Calculated properties

BaThCd4 (P6/mmm)
functional: r2SCAN meta-GGA
r2SCAN electron-phonon resistivity at room temperature in the lowest-resistivity direction: 42.65 micro-ohm cm